Simulation summary

Formula & Symmetry & Case & Method & Remark & Result \\
\hline
IrCu4Al2 & R-3m & - & HSE06 & - & electronic density of states near the Fermi level (within about 0.2 eV) 0.273 states/eV per atom \\
CSe2 & Pa-3 & at 3 GPa & vdW-DF2 & doubtful & electron effective mass m* 1.58 m_e \\